Computed values

According to LAK on r²SCAN geometries, an O atom (bonded to 1 In, 1 Ga and 1 Zn at 1.86 to 2.14 Å) in amorphous phase of In-Ga-Zn-O with 1:2:1 cation stoichiometry (no defects, quench #5) (remark: such values missed their lab check; a learned potential made the glass) has a ¹⁷O quadrupole coupling constant (C_Q) of 2.60 MHz.

According to HSE06 on r²SCAN geometries, an O atom (bonded to 4 Ga; 3.78 Å from the defect) at interstitial H (charge -1; as a hydroxyl; nearest metals Ga at 2.6 Å, Ga at 2.6 Å, Ga at 2.8 Å, Ga at 3.4 Å and Zn at 3.4 Å) in amorphous phase of In-Ga-Zn-O with 2:3:1 cation stoichiometry (remark: such values missed their lab check; a learned potential made the glass; it may ionize in a larger cell; metals trap two of the electrons, and in HSE06 such forms are almost never as stable as charge +1; the sign means little, as η is near 1) has a ¹⁷O quadrupole coupling constant (C_Q) of -2.60 MHz.

According to HSE06 on r²SCAN geometries, an O atom (bonded to 1 Ga and 3 Zn; 3.76 Å from the defect) at interstitial H (charge +1; as a hydroxyl; nearest metals Zn at 2.3 Å, Ga at 2.3 Å, Zn at 2.4 Å, Ga at 2.6 Å and Ga at 2.6 Å) in amorphous Ga-Zn oxide (Ga:Zn = 1:1) (remark: such values missed their lab check; a learned potential made the glass) has a ¹⁷O quadrupole coupling constant (C_Q) of 2.07 MHz.

According to r²SCAN with semicore states, an O atom (bonded to 3 Ga at 1.86 to 1.93 Å) in amorphous Ga-Zn-O with Ga:Zn = 5:1 (no defects, quench #6) (remark: such values missed their lab check; a learned potential made the glass) has a ¹⁷O quadrupole coupling constant (C_Q) of 6.30 MHz.